{"compound": "ordered NbAs₀.₅P₀.₅", "space_group": "P-6m2", "method": "MACE-MPA-0 (machine-learned potential)", "lowest Γ-point phonon frequency excluding acoustic modes (imaginary reported as negative) [cm⁻¹]": 151.6}
{"compound": "HfTaVN₃", "space_group": "P3m1", "method": "PBEsol", "DOS within ~0.2 eV of EF [states/eV per atom]": 0.559}
{"compound": "GeGa4Te7", "space_group": "P-3m1", "method": "SCAN", "theoretical energy gap [eV]": 0.00}
{"compound": "AuCuSn₈", "space_group": "C222", "system": "+1% uniaxial strain along [100]", "method": "MACE-MPA-0 (machine-learned potential)", "total energy per atom referenced to zero strain [meV atom⁻¹]": 0.299, "uniaxial stress σ (positive in tension) [GPa]": 0.375}